First-principles data

We ran scalar-relativistic LDA on an isolated pair of neutral B and Xe atoms (lowest electronic state found, head-on collision, by centre-of-mass energy) (remark: not checked against measurements) and found that its apsis of the collision at 1000 eV is 0.413 angstrom and its apsis of the collision at 3000 eV is 0.2588 angstrom.
We ran optB88-vdW//rev-vdW-DF2 on the Ti(NH)Cl* fragmentation step giving TiCl* + NH* on a TiN(100) slab with an N/Ti mixed termination (remark: this method puts whole depositions too far uphill) and found that its reaction energy relative to isolated adsorbed species, without coadsorbate interactions is 2.40 eV.
We ran HSE on Au on Si's site in 4H-SiC (P63mc) (in its lowest form at each charge) (remark: not checked against measurements) and found that its (−/0) CTL above the VBM is 1.54 eV, its pressure dependence of the (0/-1) level above E_V, d(E_T − E_V)/dP is 3 meV/GPa and its d[E_C − ε(0/-1)]/dP is -1 meV/GPa.
We ran LC-ωPBE-D3(BJ)/SMD//B3LYP-D4 on H₂SO₄-promoted Si–N hydrolysis of the silicon nitride model cluster Si(NH₂)₃-NH₂ in water (3 more waters included explicitly, 1 mol dm⁻³ etchant with its components already associated, proceeds associatively) (remark: this method missed its lab check) and found that its relative Gibbs energy of TS4 (Si-N bond breaking, 25 °C, separated reactants set to zero) is -81.1 kJ mol⁻¹ and its ΔG_PC relative to isolated reactants (T = 25 °C) is -186.8 kJ mol⁻¹.